{"formula": "clean TiN(100) slab", "case": "surface Ti atom (bonded to 5 N, and to I of the adsorbate; 0.1 Å below the adsorbate-free surface's top heavy atom; one of 4 alike) beside intact adsorbed HfI4, adsorbed at an areal density of 0.86/nm²", "xc": "r²SCAN ΔSCF on r²SCAN+rVV10 geometries", "remark": "its lab check passed, but had no case like this", "Ti 2p3/2 BE shift from the substrate signal [eV]": 0.02, "Ti 2p3/2 XPS shift due to initial-state effects, measured from the substrate's own peak [eV]": 0.08, "Ti 2p3/2 core-level shift from the substrate line (final-state part only) [eV]": -0.06}
{"formula": "V₂B₃", "sg": "Cmcm, no. 63", "xc": "r²SCAN+rVV10//rev-vdW-DF2", "remark": "not checked against measurements", "G_f at 200 °C (harmonic phonon calculation) [eV/atom]": -0.840, "G_f at 300 °C (harmonic phonon calculation) [eV/atom]": -0.835, "G_f at 400 °C (harmonic phonon calculation) [eV/atom]": -0.830}
{"formula": "C54 TiSi2(001) with one adsorbed C atom per cell", "case": "157 Å² surface cell, with a the shortest axis and c the longest", "xc": "PBEsol + Boltzmann transport", "remark": "the same calculation in r2SCAN missed its lab check on pure metals; the bare face reconstructs in this cell", "degree of diffuse electron scattering, 1 - p (0 when purely specular)": 0.471, "thickness-normalized surface resistivity contribution, Δρ·t per surface, thick film, current-direction average [μΩ cm nm]": 7.77, "excess resistivity × film thickness per surface, thick-film limit, for current flow along [100] [μΩ cm nm]": 7.94, "excess resistivity × film thickness per surface, thick-film limit, for current flow along [010] [μΩ cm nm]": 7.60, "effective diffuse-scattering area per defect [Å²]": 35.4, "increase in ρt over the clean surface, normalized to 1 defect per nm² [μΩ cm nm]": 5.83}
{"formula": "organosilicate glass (SiCOH) with one methyl group to each Si (modelled as Si22C22O33H66)", "case": "reaction Si-CH3 + H2O → Si-OH + CH4 of one molecule with one Si-CH3 bond, at one 1.84 Å bond picked for a low transition state, with the attacked Si bonded to 3 O and 1 C, and the leaving C to 3 H and 1 Si at angles of 111°, 111° and 112° to the bond", "xc": "PBE0-D3(BJ) on r²SCAN+rVV10 geometries", "remark": "barely checked against measurements; the glass is a bond-switching model; probably about 0.2 eV too low, to judge by coupled cluster on molecules", "reaction barrier measured from the free molecule and the empty glass [eV]": 1.61, "energy barrier relative to the most stable pre-reaction complex at the bond [eV]": 1.97}
{"formula": "glassy InGaZnO₄", "case": "O atom (neighbours Ga at 1.84 Å (which has 3 O), In at 2.14 Å (6 O), In at 2.28 Å (6 O); 2.87 Å from the defect) at an O vacancy (charge +1; the missing O was bonded to 2 Ga and 1 Zn; nearest metals Ga at 1.8 Å, Ga at 1.8 Å, Zn at 2.4 Å, Ga at 3.9 Å and In at 3.9 Å)", "xc": "HSE06 on r²SCAN geometries", "remark": "not checked against measurements; a learned potential made the glass; this form is never the stable one in HSE06", "¹⁷O a_iso [MHz]": -31.7, "smallest-magnitude ¹⁷O A-tensor principal component [MHz]": -16.6, "principal ¹⁷O HFCC (middle in magnitude) [MHz]": -17.4, "principal ¹⁷O hyperfine coupling constant of largest magnitude [MHz]": -61.1}
{"formula": "pair of neutral B and Se atoms in vacuum", "case": "lowest-energy state found, zero impact parameter, as a function of c.m. collision energy", "xc": "scalar-relativistic Hartree-Fock", "remark": "not checked against measurements", "minimum interatomic separation R_min in a collision at 1000 eV [Å]": 0.3533, "minimum interatomic separation R_min in a collision at 3000 eV [Å]": 0.2112}
{"formula": "rhombohedral LaAlO3", "sg": "R-3c", "case": "Sn on Al's site, charge +1, atom: Al with 6 O at 1.90 to 1.91 Å, 5.4 Å from the defect", "xc": "r2SCAN meta-GGA", "ground-state Bader charge of Al [e]": 2.52, "Δq_Bader(Al) relative to the pristine bulk [e]": 0.00}
{"formula": "TaBr₂* + NH* formation from Ta(NH)Br₂* on the (10-11) plane of ε-TaN with a terminating N layer", "xc": "rev-vdW-DF2", "remark": "this method missed its lab check; the saddle has no imaginary mode on a rigid slab", "activation energy from the adsorbed reactant [eV]": 1.02}
{"formula": "precursor complex for the gas-phase MoCl₅ + SiCl₂ → Mo(SiCl₃)Cl₄ insertion", "case": "calculated as a doublet", "xc": "ωB97X-D3(BJ)", "r(Mo–Cl) of the scissile bond [Å]": 2.51, "Mo-Cl Mayer bond order (bond broken by the reaction)": 0.61, "separation of the molybdenum and silicon atoms between which the reaction forms a bond [Å]": 3.47, "Mayer bond index of the Mo-Si bond that the reaction creates": 0.04, "separation of the silicon and chlorine atoms between which the reaction forms a bond [Å]": 2.33, "Mayer bond index of the Si-Cl bond that the reaction creates": 0.65}
{"formula": "MgO(111) (hydroxylated, bridging OH: 13.1 nm⁻²)", "case": "Cl atom (bonded to Si; accepting 2 H bonds from O; one of 2 alike) of intact adsorbed SiCl4, adsorbed at an areal density of 1.09/nm²", "xc": "r²SCAN on r²SCAN+rVV10 geometries", "remark": "a bond of the surface opens", "Bader charge on Cl in the ground state [e]": -0.74, "net Bader charge of the core-ionized chlorine atom, core-hole charge included [e]": 0.00, "number of electrons gained by the adsorbate on core-hole formation from Bader analysis, which overestimates the charge transfer": 0.13, "initial-state ΔBE(Cl 2p3/2) range across like atoms (max − min) [eV]": 0.22}
{"formula": "gaseous Fe(CO)3(NH3)⁻", "case": "doublet, anion of: amminetricarbonyliron", "xc": "r²SCAN-D4//ωB97X-D3(BJ)", "electronic energy of the quartet relative to the doublet [eV]": 0.56}
{"formula": "gas-phase ion-pair formation e⁻ + MoEt → Mo⁺ + C2H5⁻ + e⁻", "xc": "CCSD(T)//ωB97X-D3(BJ)", "remark": "not checked against measurements", "thermochemical threshold E_th(0 K) [eV]": 9.16}
{"formula": "NbI₂ adsorbed on the Si-terminated NbSi₂(10-12) surface", "xc": "optB88-vdW//rev-vdW-DF2", "remark": "the same calculation in rev-vdW-DF2 missed its lab check; the surface itself rearranges", "formation energy relative to Nb(s), HI(g) and H₂(g) [eV]": -3.87}
{"formula": "amorphous Si₄₂C₁₀O₆₄ cell representing H-free SiOC with 9 at.% C", "case": "reaction Si-O + HF → Si-F + H-O of one molecule with one Si-O bond, one typical bond, r = 1.6 Å, θ(Si–O–Si) = 131°, nearest neighbors of attacked Si: 3 O and 1 C, of leaving O: 2 Si", "xc": "r²SCAN+rVV10", "remark": "not checked against measurements; the glass is a bond-switching model", "energy of the unreacted molecule adjacent to the bond vs. the isolated molecule and guest-free glass [eV]": -0.42}
{"formula": "reaction Rh(MeCp)(chd)* → Rh(MeCp)* + chd* on Rh(111)", "case": "chd: 1,3-cyclohexadiene", "xc": "optB88-vdW//rev-vdW-DF2", "remark": "this method puts whole depositions too far uphill", "ΔE_rxn (species adsorbed separately) [eV]": -2.17}
{"formula": "SrTiO₃ (perovskite, 4 f.u. cell, 1 La in place of Sr, 1 Al in place of Ti)", "case": "minimum-energy arrangement among those tried, (001) film, biaxial in-plane strain = -2%, P2, pseudocubic coordinates with a ≤ b, monodomain, strain clamped, T = 0 K", "xc": "r²SCAN+rVV10 with PBEsol's Born charges and ε∞", "remark": "this method missed its lab check; for one orientation of the dopants; omits the quantum motion that keeps real SrTiO3 non-polar", "mean zero-frequency dielectric permittivity ε(0)": 73.3, "total (electronic + ionic) out-of-plane dielectric constant": 84.1, "ε_s along a": 54.2, "total (electronic + ionic) dielectric constant along b": 81.7, "c-axis static κ": 84.1}
{"formula": "perovskite-phase SrTiO₃ with Zr occupying 2 of the Ti sites in 8 formula units", "case": "one quasi-random cell, stress-free, space group Cc", "xc": "HSE06 on r²SCAN+rVV10 geometries", "remark": "not checked against measurements", "calculated VBM–CBM gap [eV]": 3.80}
{"formula": "ScF3(100) at its fivefold site", "case": "ligand transfer F* + HCl → Cl* + HF, which hands Cl to a top Sc atom (originally bonded to 5 F), 1.62 nm² cell", "xc": "r²SCAN+rVV10", "r(Cl–Sc) for the newly formed bond, product [Å]": 2.66}
{"formula": "Ge-Ge bond cleavage by F⁻ in the germanium cluster model GeH₂F-GeH₃ in water", "case": "3 additional explicit water molecules, 1 M etchant, associative pathway, not the lowest path found", "xc": "r²SCAN-D4/SMD//B3LYP-D4", "remark": "this method missed its lab check; rough, as a constrained structure stands in for a saddle; ωB97M-V's barriers for Ge and SiGe are far above those from measured etch rates", "effective activation Gibbs energy at 25 °C (maximum rise above the lowest preceding minimum, reactants included) [kJ mol⁻¹]": 124.8}
{"formula": "AlN with an amorphous structure", "case": "reaction Al-N + HCl → Al-Cl + H-N of one molecule with one Al-N bond, at one 1.85 Å bond picked for a low transition state, with the attacked Al bonded to 4 N, and the leaving N to 4 Al at angles of 88°, 92° and 113° to the bond, before the molecule comes", "xc": "r²SCAN+rVV10", "remark": "a learned potential made the glass", "Bader effective charge of the Al being attacked [e]": 2.39, "leaving N Bader charge [e]": -2.40}
{"formula": "VAl₃(103) slab", "sg": "I4/mmm, no. 139", "case": "outer planes as cut: Al/Al/V/Al at depths of 0.0/0.6/1.1/1.7 Å, axes: 3.8 × 3.8 × 8.3 Å", "xc": "rev-vdW-DF2", "remark": "not checked against measurements", "surface energy γ (at mid-range chemical potentials) [J/m^2]": 2.06, "surface energy γ (Al-poor limit) [J/m^2]": 2.12, "surface energy γ (Al-rich limit) [J/m^2]": 2.01}
{"formula": "gas-phase oxidative addition Rh(EtCp)(CO) + SiH4 → RhH(EtCp)(SiH3)(CO)", "xc": "collision theory for hard spheres 5 Å across", "remark": "not checked against measurements; no saddle was found, and the real rate may be far lower; may be far slower at low pressure", "log10 of an upper bound on the high-pressure-limit rate coefficient in cm³ molecule⁻¹ s⁻¹ at 100 °C": -9.4, "log10 of an upper bound on the high-pressure-limit rate coefficient in cm³ molecule⁻¹ s⁻¹ at 200 °C": -9.3, "log10 of an upper bound on the high-pressure-limit rate coefficient in cm³ molecule⁻¹ s⁻¹ at 300 °C": -9.3, "log10 of an upper bound on the high-pressure-limit rate coefficient in cm³ molecule⁻¹ s⁻¹ at 400 °C": -9.3}
{"formula": "LaF₃(0001) surface", "case": "reaction LaBr* + F* + SiBr4(g) → LaBr2* + SiFBr3(g) at a top La atom (originally bonded to 9 F), 1.33 nm² supercell", "xc": "HSE06-D3(BJ)//r²SCAN+rVV10", "remark": "not checked against measurements", "ΔE_uptake of the ligand [eV]": -0.82}
{"formula": "4H-SiC", "case": "fluorine-vacancy pair (F(C)–V(C)), 4H polytype, charge 0, spin 1/2, on the quasi-cubic site of C and the quasi-cubic site of C, about C1 symmetry, nucleus: Si with 3 C at 1.83 to 1.86 Å, with the most spin", "xc": "DD-PBE0 on HSE06 geometries", "remark": "the isotropic part lacks core polarization", "²⁹Si a_iso [MHz]": -288, "²⁹Si anisotropic HFCC A_aniso (A∥ = A_iso + 2A_aniso) [MHz]": -59.0}